Calculated properties

crystal	symmetry	theory	remark	mixing enthalpy with respect to P63mc InAs and P63mc GaAs [meV atom⁻¹]
InGaAs2	No. 8	SCAN+rVV10	-	9.701
In5GaAs6	P31m	optB88-vdW	doubtful: it includes the strain energy of another functional's geometry	4.821